[r2SCAN-D4//ωB97X-D3(BJ)] F-loss channel forming PtOF⁻ in DEA to gaseous PtOF2 (remark: not checked against measurements): thermodynamic threshold (T = 0 K) = -0.58 eV
[PBEsol on r2SCAN+rVV10 geometries] freestanding (100)-oriented tetragonal HfO2 (P42/nmc) thin film with a thickness of 8 cation layers, indexed on a 3.6 × 3.6 × 5.2 Å cell, at -3% biaxial strain, bare (remark: not checked against measurements): ΔE_bulk of the parent crystal at the same strain vs. the strain-free m-phase (P21/c) = 196.1 meV per cation
[rev-vdW-DF2] the reaction AlCl* → Al* + Cl* on Ni(111) (remark: this method puts whole depositions too far uphill): surface reaction energy ΔE, each adsorbate in its own cell = 0.54 eV
[HSE06 + Boltzmann transport with a constant mean free path] rhombohedral Ag3BO3 (silver orthoborate) (space group R32), r2SCAN structure (remark: not checked against measurements; its Fermi surface is small, so slight doping could change this greatly; the lattice has imaginary phonons at 295 K in one or more functionals): relative resistivity change in a transverse magnetic field (orbital effect, averaged over three axes, B times mean free path of 100 T nm) = 1.7 %, relative resistivity change in a transverse magnetic field (orbital effect, averaged over three axes, B times mean free path of 1000 T nm) = 100 %, longitudinal orbital MR ratio [ρ(B) − ρ(0)]/ρ(0) at Bℓ = 100 T nm, three-axis mean = 0.097 %, longitudinal orbital MR ratio [ρ(B) − ρ(0)]/ρ(0) at Bℓ = 1000 T nm, three-axis mean = 2.9 %
[rev-vdW-DF2 with HSE06 band edges] zinc-blende aluminum arsenide, N_As defect, with the pure elements as reservoirs (remark: not checked against measurements): midgap formation energy = -0.24 eV, most stable charge state with the Fermi level at midgap = 0.00 e
[ωB97M-V without VV10//ωB97X-D3(BJ)] gaseous TeCl3, name: tellurium trichloride (remark: not checked against measurements): isotropic static electronic polarizability = 13.6 Å3
[rev-vdW-DF2] substitutional La on the Pt site in freestanding 1T-PtSe2 monolayer (remark: a lower bound, as the guest's own compounds aren't counted; not checked against measurements): formation energy when neutral (Pt-rich, with La from double-hcp La) = -2.65 eV, formation energy when neutral (Se-rich, with La from double-hcp La) = -3.53 eV
[r2SCAN+rVV10] unsupported 6-cation-layer HfO2 (001) slab cleaved from the monoclinic P21/c phase, 2×1 cell, bare, doped with 2 Y for Hf and 1 O vacancy per 53 Å² cell, dopants in the outermost cation layer (remark: not checked against measurements; the k-mesh can miss a band edge): ionization energy of the surface near the dopants = 6.65 eV, ionization energy I of the face farther from the dopants = 7.35 eV, electron affinity χ on the dopant side = 2.64 eV, electron affinity E_ea of the film face away from the dopants = 3.34 eV, calculated energy band gap (counting any surface states) = 4.0 eV
[HSE06 on r2SCAN geometries] amorphous indium zinc oxide with an atomic In:Zn ratio of 1:2, O atom (bonded to 2 In and 2 Zn; 3.15 Å from the defect) at an O vacancy (charge 0; the missing O was bonded to 1 In and 3 Zn; nearest metals In at 1.3 Å, Zn at 1.7 Å, Zn at 2.4 Å, Zn at 2.6 Å and Zn at 3.5 Å) (remark: such values missed their lab check; a learned potential made the glass): C_Q(¹⁷O) = 1.93 MHz
[RPBE] unsaturated bond on a Ga atom bonded to three N atoms, close to the interface of Si3N4 on the polar faces of GaN, 0.6 Å into the GaN from interface 1, the Ga face, (0001), of GaN against Si3N4, total charge 0, reaction: Ga-H + H′2 → Ga-H′ + HH′ (remark: one path at one site in one model; the H2 is bound to the site; the end is hardly a minimum; not checked against measurements): E_FS relative to isolated neutral passivated site + H2(g) = 1.94 eV
[r2SCAN+rVV10] bare TiN(100), reaction [C6H13S]* + Ru(tmm)(CO)3 → [C6H13S]Ru(tmm)(CO)2* + CO (Ru(tmm)(CO)3 = tricarbonyl(trimethylenemethane)ruthenium) at a full inhibitor layer of hexanethiol (bound by HexSH → C6H13S* + ½ H2; 5.6 per nm²), 1.78 nm² cell (remark: not checked against measurements; from a constrained structure, not a true saddle): energy of the transition state with respect to the separated reactants = 6.48 eV
[r2SCAN+rVV10] a free-standing (001) film of 6 cation layers cut from monoclinic (P21/c) ZrO2, with 4 H2O taken up on each face per 27 Å² cell (remark: not checked against measurements): mean d(M–O_2c) at the surface = 2.04 Å, average q_Bader of surface O bound to 2 cations = -1.28 e, mean d(M–O_3c) at the surface = 2.11 Å, average q_Bader of surface O bound to 3 cations = -1.31 e, avg. M–OH bond length (surface OH, bound to 2 cations) = 2.19 Å, mean Bader charge q_B of surface OH species shared by 2 metal centres = -0.70 e
[r2SCAN + one-dimensional multiphonon theory with HSE06 coupling] hexagonal lanthana (space group P-3m1), Zn_La defect, net spin 1 μB at charge -2 and 0 μB at charge -3 (remark: one charge is never the lowest (negative U); the carrier changes its orbital on the way; from an extrapolated curve; other routes probably dominate; such values missed their lab check badly, and real capture can be far faster): direct nonradiative multiphonon electron capture cross section at T = 300 K, initial charge state -2 = 1.5e-21 cm²
[HSE] theta-aluminum oxide, N_O defect, charge +2, spin 1/2, on the O site with 3 Al at a mean 1.83 Å, about C1 symmetry, nucleus: O with 4 Al at 1.81 to 2.10 Å, 3.01 Å from the atom with the most spin: isotropic ¹⁷O HFCC = -3.44 MHz, ¹⁷O anisotropic hfi parameter (A∥ − a)/2 = -2.14 MHz, C_Q(¹⁷O) = -1.13 MHz, EFG asymmetry parameter η = 0.61, spin density integrated over the atom's Voronoi cell = 0.012 electrons, N_p↑ − N_p↓ in the atom's PAW sphere = 0.009 electrons
[r2SCAN-D4//ωB97X-D3(BJ)] I atom loss from gaseous CHCl2I to form CHCl2 (remark: not checked against measurements): BDE(0 K) = 1.68 eV
[rev-vdW-DF2] clean Cu(111), ordered monolayer of the alcohol C8H18O (R-OH → RO* + ½ H2, R = octyl), 5.21 molecules per nm², 2 per cell (remark: this kind of calculation missed its lab check; such changes were mostly too negative): work function change upon coating = -1.51 eV
[transition-state theory on CCSD(T)//PBE0-D3(BJ)] the gas-phase reaction ZrCl3(NiPr2) → ZrHCl3 + iPrN=CMe2 (remark: not checked against measurements; the saddle lies below the separated products): log10 of the first-order rate coefficient at the high-pressure limit, in s⁻¹, at 200 °C = -5.9, log10 of the first-order rate coefficient at the high-pressure limit, in s⁻¹, at 300 °C = -2.5, log10 of the first-order rate coefficient at the high-pressure limit, in s⁻¹, at 400 °C = -0.1
[LAK on r2SCAN geometries] amorphous gallium zinc oxide with an atomic Ga:Zn ratio of 5:1, Ga atom (with a share of the trapped electrons; neighbours O at 1.94, 2.00 and 2.02 Å; nearest metal Zn at 2.40 Å; 3.71 Å from the defect) at interstitial H (charge -1; as a hydroxyl; nearest metals Ga at 2.4 Å, Ga at 2.6 Å, Ga at 2.6 Å, Ga at 2.8 Å and Zn at 2.8 Å) (remark: such values missed their lab check; a learned potential made the glass; it may ionize in a larger cell; metals trap two of the electrons, and in HSE06 such forms are almost never as stable as charge +1; includes a lasting rearrangement of the glass): ⁷¹Ga NMR quadrupolar coupling parameter C_Q = 38.5 MHz, EFG asymmetry parameter η = 0.26
[HSE] diamond (carbon), iron interstitial migration, path: the lowest for long-range travel, charge 0 (remark: a rival form or path lies close; the same calculation in r2SCAN missed its lab check): lowest eigenvalue of the saddle-point elastic dipole tensor relative to the orientation-averaged ground state (positive for lattice expansion) = -23.1 eV, middle principal value of the elastic dipole difference between the transition state and the orientational average of the ground state, positive for expansion = 17.4 eV, largest principal value of the saddle-point elastic dipole tensor relative to the orientationally averaged ground-state dipole tensor (positive for lattice expansion) = 20.7 eV
[ωB97X-D3(BJ)] gaseous Al2Cl6, name: aluminium trichloride dimer: internuclear separation R(Al–Al) = 3.129 Å, shortest Al–Cl distance = 2.072 Å
[PBE0-D3(BJ)//ωB97X-D3(BJ)] H atom loss from gaseous FeH2 to form FeH (remark: not checked against measurements): BDE(0 K) = 2.76 eV
[rev-vdW-DF2//r2SCAN+rVV10] Mo(110) with a (2×1) array of threefold-coordinated O adatoms at a coverage of 0.5 ML, reaction BuSH → SBu* + H* (by S-H scission, on the surface's metal atoms; BuSH = butanethiol), 1.12 nm² cell (remark: not checked against measurements): ΔE, separated reactants → adsorbed products, annealed surface = -2.28 eV
[LAK on r2SCAN geometries] amorphous indium gallium oxide with an atomic In:Ga ratio of 3:1, O atom (bonded to 3 In and 1 Ga at 1.92 to 2.34 Å), defect-free, quenched sample 4 (remark: such values missed their lab check; a learned potential made the glass): C_Q(¹⁷O) = 2.78 MHz
[GGA-PBEsol] wurtzite AlN with Gd on 16.7% of the cation sites, (0001) film at +3% biaxial strain, one quasi-random Al40Gd8N48 cell (remark: the same calculation in r2SCAN+rVV10 missed its lab check): k_t² = 17.3 %
[ωB97X-D3(BJ)] gaseous Si(OH)(OtBu), name: (tert-butoxo)(hydroxo)silicon: zero-point energy = 3.854 eV
[r2SCAN+rVV10] Pca2_1 ZrO2:(La,Ga) with 3.12% La and 3.12% Ga on the cation sublattice and 1.56% charge-compensating V_O on the O sublattice, stress-free, one quasi-random Zr30LaGaO63 cell, single domain, axis 1 the long one and 3 along the polarization as counted from fluorite (remark: not checked against measurements): elastic constant C11 = 349 GPa, elastic constant C22 = 338 GPa, elastic constant C33 = 334 GPa, elastic constant C23 = 106 GPa, elastic constant C13 = 99 GPa, elastic constant C12 = 132 GPa
[HSE06 on r2SCAN+rVV10 geometries] polar orthorhombic (Pca21) HfO2 with Sc on 6.25% of the cation sites and Ta on 6.25% of the cation sites, stress-free, one quasi-random Hf28Sc2Ta2O64 cell (remark: not checked against measurements): calculated energy band gap (counting any defect levels) = 5.4 eV
[HSE06 ΔSCF on r2SCAN geometries] a-InGaZnO (In:Ga:Zn = 10:1:1), In atom (neighbours O at 2.10, 2.12, 2.18, 2.22, 2.28 and 2.43 Å; nearest metal Zn at 3.14 Å), defect-free, quenched sample 3 (remark: not checked against measurements; a learned potential made the glass): In 3d binding energy relative to the average for indium in the defect-free film = 0.03 eV
[r2SCAN+rVV10 on rescaled rev-vdW-DF2 geometries] subsurface interstitial P under the Al-terminated γ-TiAl(110) surface, indices of the four-atom cell, 1.5 P atoms/nm², most stable site up to 2.15 Å deep (remark: the same calculation in rev-vdW-DF2 missed its lab check on pure metals; the slab may have a lower magnetic state): formation energy of absorbed P from gas-phase PH3 with 3/2 H2(g) as by-product (negative means exothermic) = 0.38 eV, E − E(P on surface) = 1.83 eV
[r2SCAN+rVV10] polar Pca2_1 HfO2(001) slab between the B faces of two ZrB2(0001) electrodes shorted together, 8 cation planes thick, AlB2-type ZrB2 strained to fit the film, abrupt single-domain model, polarization counted from cubic fluorite, at the interface that the polarization points toward (remark: not checked against measurements; the film reconstructed here): N_contacts/A for Hf(film)–Zr(electrode) = 7.6 per nm², min. contact length (film Hf to electrode Zr) = 3.80 Å, average Hf(film)–Zr(electrode) contact distance = 4.02 Å
[r2SCAN+rVV10] (2×4) mixed-dimer phase of the bare GaP(001) surface, reaction In(CH3)3(g) → In(CH3)2* + CH3* (dissociative adsorption; In(CH3)2 goes to the P atom and CH3 to the Ga atom) at the two atoms of one dimer (bare Ga and bare P), 2.36 nm² cell (remark: this method missed its lab check on barriers; a lower path may exist; no saddle was found): E_a (relative to the path's starting point) = 0.00 eV
[PBE0-D3(BJ)] gaseous Ni(iPrCp)2: closest Ni-C separation between the central atom and its ligands = 2.171 Å, largest Ni-C separation between central Ni and a ligand C = 2.187 Å, intrinsic atomic orbital charge on the central Ni = 1.16 e, atoms-in-molecules (AIM) charge of the central Ni atom = 0.84 e